Computed values

crystal  space group  system  method  remark  result
fluorinated (111) surface of cubic bixbyite In2O3, 3.4 F atoms/nm²  -  reaction In(CH3)* + F* + CH4(g) → In(CH3)2* + HF(g) at a top In atom (originally bonded to 3 O and 3 F), surface unit cell of 1.78 nm²  r2SCAN+rVV10  not checked against measurements; a state may be metastable  reaction energy for uptake of the ligand 3.39 eV
near-interface oxygen vacancy in a-HfO2/a-Al2O3  -  0.9 Å into the amorphous Al2O3 from interface 1, total charge +2, reaction: H in the O vacancy + H on a nearby anion → the vacancy + H2  HSE06  one path at one site in one model; the reactants have a lower arrangement; not checked against measurements  ETS − EIS 0.11 eV; energy change of the reaction (products minus reactants) -1.97 eV
gaseous MoOCl3⁻  -  triplet, anion of: trichlorooxomolybdenum  ωB97M-V//ωB97X-D3(BJ)  the singlet is spin-contaminated, so the true gap is probably about twice this  ΔE(triplet → singlet) excluding zero-point energy 0.32 eV
t-phase (P42/nmc) Hf0.5Zr0.5O2 with Y and Sc dopants on 6.25% and 6.25% of the cation sites and compensating vacancies on 3.12% of the O sublattice  -  cell and ions relaxed to zero stress, single Hf14Zr14Y2Sc2O62 SQS cell  PBEsol  not checked against measurements; the tetragonal cell is distorted, and is tetragonal only on average  ⟨ε∞⟩ 5.25
amorphous InGaZnO_x (In/Ga/Zn molar ratio 5/1/6)  -  O atom (bonded to 2 In and 2 Zn at 1.97 to 2.24 Å), undefected host, quenched structure no. 3  LAK on r2SCAN geometries  such values missed their lab check; a learned potential made the glass; the sign means little, as η is near 1  C_Q(¹⁷O) 1.97 MHz
N_S in the top S plane paired with the nearest-site N_S in the bottom plane of free-standing ML 2H-MoS2  -  -  r2SCAN+rVV10  not checked against measurements  E_f(q=0), references N2 gas and α-S 3.44 eV
gas-phase dissociation InMe2(OiPr) → InMe(OiPr) + CH3  -  -  B2GP-PLYP-D3(BJ)//ωB97X-D3(BJ)  not checked against measurements  bond dissociation energy at 0 K 2.55 eV
amorphous Ga2O3  -  Ga atom (neighbours O at 1.79, 1.84, 1.87 and 1.87 Å; nearest metal Ga at 2.75 Å; 2.57 Å from the defect) at interstitial H (charge 0; as unbonded H; nearest metals Ga at 2.6 Å, Ga at 2.9 Å, Ga at 2.9 Å, Ga at 2.9 Å and Ga at 3.0 Å)  r2SCAN  a learned potential made the glass; the structure isn't a minimum in HSE06; this method's Ga and In couplings were 30 to 70% too small in two measured radicals; the isotropic part lacks core polarization; this form is never the stable one in HSE06  ⁶⁹Ga isotropic hyperfine coupling constant -40.9 MHz; smallest-magnitude principal component of the ⁶⁹Ga HFC tensor -39.0 MHz; intermediate-magnitude principal value of the ⁶⁹Ga hyperfine tensor -41.3 MHz; ⁶⁹Ga hyperfine tensor eigenvalue of greatest magnitude -42.4 MHz
Si + Pd system (two neutral atoms in free space)  -  collision treated classically, repulsive wall only, lowest state found, as a function of relative translational energy  scalar-relativistic MP2  not checked against measurements  cross section for momentum transfer at an energy of 100 eV 3.60 Å²
H* + RuH2(PF3)4* → H2* + RuH(PF3)4* on Ru/Si-terminated CsCl-type RuSi(110)  -  -  r2SCAN+rVV10//rev-vdW-DF2  this method puts whole depositions too far uphill  ΔEr (each adsorbed species calculated separately) -0.10 eV
alpha-PbO2-type polymorph of TiO2 with 1 magnesium and 2 tantalum co-substituted for titanium in every 16 formula units  -  lowest-energy config. found, stress σ = 0  r2SCAN+rVV10  this method missed its lab check; the rutile cell can't hold a distortion that may lower it; these methods wrongly put other TiO2 phases below rutile; the α-PbO2-type cell's phonons weren't tested  ΔE_tot w.r.t. the rutile-type phase -23.9 meV per formula unit
amorphous SiO2 film surface with an areal OH density of 4.1/nm²  -  reaction WF6 → WF5* + F* at a full inhibitor layer of bis(dimethylamino)dimethylsilane (bound by SiMe2(NMe2)2 + H* → SiC4H12N* + C2H7N; 2.1 per nm²), less one molecule per cell,, 1.45 nm² surface unit cell  optB88-vdW//r2SCAN+rVV10  not checked against measurements; a product has no bond to the surface, and might desorb; one patch of a glass that a learned potential made; the reference layer relaxed to a lower form; the slab has a lower form  ΔEr for forming the adsorbed products from the non-interacting reactants -0.97 eV
In/Nb co-doped orthorhombic Pbcn HfO2 with 6.25% In and 6.25% Nb on the cation sites  -  cell and ions relaxed to zero stress, single Hf28In2Nb2O64 SQS cell  HSE06 on r2SCAN+rVV10 geometries  not checked against measurements  HOMO offset relative to the polar orthorhombic Pca2_1 phase, with levels aligned at the anions -0.35 eV; anion-aligned conduction band edge, with the polar Pca21 phase's conduction band edge as zero 0.16 eV
hydroxylated m-HfO2(-111) with terminal and bridging OH coverages of 2.3 and 2.3 nm⁻²  -  surface O atom (bonded to 3 Hf, and to Hf of the adsorbate; 1.3 Å below the adsorbate-free surface's top heavy atom) beside the adsorbed product of the step O-Hf(NEtMe)3* → O-Hf(NEtMe)(NMeCHMe)* + HNEtMe (earlier: Hf(NEtMe)4 binds at O-H and loses NEtMe as HNEtMe), surface coverage 0.76 nm⁻²  HSE06 ΔSCF on r2SCAN+rVV10 geometries  its lab check passed, but had no case like this; the product may have lower forms  EB(O 1s) (adsorbate-free surface E_vac = 0, calibrated to one experimental line) 535.48 eV; O 1s binding energy shift relative to the substrate peak 0.28 eV
amorphous Al2O3 film surface with an areal OH density of 7.2/nm²  -  reaction WOCl4 → WOCl3* + Cl* (with one of the surface's O pulled off it and onto the W in the product's settled form), 1.11 nm² surface unit cell  r2SCAN+rVV10  this method missed its lab check on barriers; a higher saddle may lie on the way; includes a surface proton's move; one patch of a glass that a learned potential made; other bonds change too; the slab has a lower form  ETS − EIS, with the adsorbed state as initial state (IS) 0.62 eV
amorphous InGaZnO_x (In/Ga/Zn molar ratio 1/2/1)  -  Ga atom (with a share of the trapped electrons; neighbours O at 1.90, 1.96 and 2.08 Å; nearest metal Zn at 2.38 Å; 4.02 Å from the defect) at an O vacancy holding one H (charge -1; as H on metal; the missing O was bonded to 1 In, 2 Ga and 1 Zn; nearest metals Zn at 1.8 Å, In at 2.2 Å, Ga at 2.4 Å, Ga at 3.1 Å and Zn at 3.4 Å)  r2SCAN  not checked against measurements; a learned potential made the glass; it may ionize in a larger cell; metals trap two of the electrons, and in HSE06 such forms are almost never as stable as charge +1; without the cell's charged background, about 0.2 eV higher per unit of positive charge; with the core hole its sign may differ  Ga 1s binding energy shift without final-state effects, relative to the Ga average in the defect-free film -0.04 eV; initial-state ΔBE(Ga 1s) vs. the same atom without the defect -0.22 eV
clean Ru(0001)  -  HfI4 adsorbed on a full inhibitor layer of 3-hexyne (bound by hexyne → C6H9* + ½ H2; 3.2 per nm²), less one molecule per cell,, 1.57 nm² surface unit cell  optB88-vdW//r2SCAN+rVV10  not checked against measurements; it binds more strongly between the inhibitors  adsorption energy for molecular (undissociated) adsorption, negative if favourable -0.66 eV
gas-phase reaction Al(C2H5)2Cl → Al(C2H5)2 + Cl  -  -  ωB97M-V//PBE0-D3(BJ)  not checked against measurements  heat of reaction, ΔH, at 298 K 522.1 kJ mol⁻¹
InGaZnO4 (amorphous, quench rate = 270 K/ps)  -  O atom (bonded to 1 In, 1 Ga and 2 Zn; 2.87 Å from the defect) at an O vacancy holding one H (charge -1; as H on metal; the missing O was bonded to 1 In, 1 Ga and 2 Zn; nearest metals Ga at 1.9 Å, Zn at 2.1 Å, In at 2.3 Å, Ga at 2.4 Å and Zn at 2.5 Å)  HSE06 on r2SCAN geometries  such values missed their lab check; a learned potential made the glass; metals trap two of the electrons, and in HSE06 such forms are almost never as stable as charge +1  C_Q(¹⁷O) -3.63 MHz
S segregant at the coincidence interface between Mo(110) and β-Si3N4(0001)  -  ground-state interstitial site, one solute per 1.05 nm² of interface, 15:2 surface-cell match, rotation angle 19.5°, Si3N4 under 3.6% and 1.5% in-plane strain  r2SCAN  not checked against measurements; an idealized interface, with no sites tried inside the Si3N4  segregation energy relative to a substitutional site in bulk Mo (negative = favorable segregation) -2.01 eV
gaseous InH2(NiPr2)  -  name: (diisopropylamido)dihydridoindium  B2GP-PLYP-D3(BJ)//ωB97X-D3(BJ)  not checked against measurements  IE_v 7.55 eV; AIE 6.98 eV; adiabatic electron affinity 0.36 eV; vertical detachment energy of the anion 1.10 eV
fcc Rh(111) with one adsorbed Cl atom per cell  -  100 Å² surface cell  r2SCAN + Boltzmann transport  this method missed its lab check  fraction of drift momentum lost in surface scattering, 1 - p (0 if specular) 0.761; resistivity size-effect coefficient per surface, Δρ × t, thick-film limit 3.95 μΩ cm nm; σ_diff per defect 12.7 Å²; Δ(ρt) relative to the clean surface, per defect per nm² 0.66 μΩ cm nm
clean Mo(110)  -  C atom (bonded to 3 H and C; one of 2 alike) of intact adsorbed tricarbonyl(2,3-dimethylbutadiene)ruthenium, surface coverage 0.89 nm⁻²  RPBE ΔSCF on r2SCAN+rVV10 geometries  its lab check passed, but had no case like this; at best metastable, as a reacted form is lower; a charge-transfer final state, so the main line may lie higher  C 1s binding energy (referenced to the Fermi level, calibrated to one measured line) 285.12 eV
cubic Y2O3  Ia-3, cubic  Y-site Si (Si_Y), charge -1, C1 symmetry, local vibrational mode: the 2nd highest of 3, mainly a stretch of O-Si  r2SCAN  -  kinetic energy distribution (KED) fraction for the more strongly contributing of 2 O atoms located 1.70 Å from the defect Si 0.46; fractional contribution of the defect's silicon atom to the kinetic energy of the mode 0.37; fractional contribution to the mode's kinetic energy from the smaller contributor of 2 oxygen atoms 1.70 Å from the defect's silicon 0.10; angle between ⟨110⟩ and the displacement of the defect Si atom 11 degrees